First-principles data

compound & system & theory & remark & result \\
\hline
adsorbed layer of P atoms on Al-terminated RuAl(100) & 1.07 nm² cell & rev-vdW-DF2 & - & WF at 9.3 per nm² 5.07 eV; Δq$_{Bader}$ per adsorbate (mean, negative for electron gain) at 9.3 nm⁻² -0.94 e; WF at 11.2 per nm² 4.91 eV; Δq$_{Bader}$ per adsorbate (mean, negative for electron gain) at 11.2 nm⁻² -0.82 e; WF at 13.0 per nm² 4.90 eV; Δq$_{Bader}$ per adsorbate (mean, negative for electron gain) at 13.0 nm⁻² -0.58 e \\
one Bi atom on free-standing graphene with a divacancy whose 4 rim atoms are replaced by N & - & r2SCAN+rVV10 & not checked against measurements & trans-sheet penetration energy barrier measured from the as-landed position 3.86 eV \\
reaction Ru(chd)* → Ru* + chd* on Ru/Si-terminated CsCl-type RuSi(110) & chd: 1,3-cyclohexadiene & r2SCAN+rVV10//rev-vdW-DF2 & the same calculation in rev-vdW-DF2 missed its lab check; only an estimate, as no saddle converged & activation energy from the adsorbed reactant 2.05 eV \\
gas-phase dissociative ionization e⁻ + RhH(chd) → RhH⁺ + chd + 2 e⁻ & chd: 1,3-cyclohexadiene & r2SCAN-D4//ωB97X-D3(BJ) & not checked against measurements & thermodynamic energy threshold E$_{thr}$ at 0 K 11.04 eV \\
amorphous In-Ga-Zn-O (In:Ga:Zn = 1:2:1) & O atom (bonded to 1 In and 2 Ga at 1.86 to 2.06 Å), defect-free, quenched sample 3 & DFT-r2SCAN & such values missed their lab check; a learned potential made the glass & ¹⁷O C_Q 5.48 MHz; EFG asymmetry parameter η 0.69 \\
gas-phase oxidative addition Ru(dmbd)(CO)2 + SiH4 → RuH(SiH3)(dmbd)(CO)2 & dmbd: 2,3-dimethylbutadiene & ωB97X-D3(BJ) & the bond is only partly broken in the product & Hirshfeld atomic charge q(Ru) in the product 0.26 e \\
β-Si$_{3}$N$_{4}$ (0001) facet functionalized with NH$_{2}$ at 6.0/nm² and NH at 6.0/nm² & surface N atom (bonded to 2 H and Si, and to Ga of the adsorbate; donating an H bond to N; level with the adsorbate-free surface's top heavy atom) beside the adsorbed product of the step N-H* + GaEt3 → N-GaEt2* + C2H6, coverage 0.67 per nm² & r2SCAN ΔSCF on r2SCAN+rVV10 geometries & its lab check passed, but had no case like this; the product may have lower forms & binding energy E$_{b}$ of the nitrogen 1s level with respect to the vacuum level of the surface without adsorbates (calibrated to one measured line) 402.78 eV; N 1s core-level shift with respect to the substrate line 2.36 eV; N 1s BE shift from the substrate line (initial-state part only) 1.69 eV; N 1s core-level shift from the substrate line (final-state part only) 0.67 eV \\
(Be, Ge)-codoped w-AlN with Be on 4.17% and Ge on 4.17% of cation sites & stress-free, one quasi-random Al44Be2Ge2N48 cell & r2SCAN+rVV10 & - & average Born effective charge of N perpendicular to the c axis -2.52 e; mean Z*$_{∥}$(N), parallel to c -2.68 e \\